DFT results

With HSE06, we obtain for rhombohedral InAg6F12 (R-3) a computed smallest valence-to-conduction band separation at the same k-point of 0.33 eV.
With r2SCAN+U, we obtain for tetragonal VFr3OF5 (I4mm) a number of 3d electrons per vanadium atom in filled states of 2.9, a VBM-referenced center of mass of the occupied V 3d partial DOS of -3.27 eV, a number of 2p electrons per oxygen atom in filled states of 4.8, a VBM-referenced center of mass of the occupied O 2p partial DOS of -2.94 eV, a number of 2p electrons per fluorine atom in filled states of 5.7 and a VBM-referenced center of mass of the occupied F 2p partial DOS of -3.98 eV.
Calculations on monoclinic C9H15NO3 (P2_1) with r2SCAN+rVV10 yield a ⟨q_Bader⟩(C) of 0.38 e, a ⟨q_Bader⟩(H) of 0.08 e, a ⟨q_Bader⟩(O) of -1.13 e and a ⟨q_Bader⟩(N) of -1.24 e.
Calculations on cubic AuNi4Ta (F-43m) with r²SCAN yield a C11 of 364 GPa, a C12 of 180 GPa and a C44 of 118 GPa.
With r²SCAN, we obtain for tetragonal In2Ru3La12 (I4/mmm) a N(EF) of 1.07 per eV per atom.
With r²SCAN, we obtain for Sc2TiNbN4 (P2/m) a N(EF) of 0.36 per eV per atom.
Calculations on monoclinic Ti8Se3 (C2/m) with r²SCAN yield a ⟨q_Bader⟩(Ti) of 0.60 e and a ⟨q_Bader⟩(Se) of -1.60 e.
Calculations on orthorhombic Cd4SeS3 (Pmn2_1) with r2SCAN+rVV10 yield a C44 of 13.4 GPa, a C55 of 13.4 GPa and a C66 of 14.5 GPa.